Computed values

Calculations on 4H-carborundum (uniaxial strain ε = -1% along [0001]) with GW (G0W0@PBE) yield a calculated E_gap of 3.1 eV. As measured, unstrained SiC (4H, P63mc) has a band gap of 3.26 eV (indirect).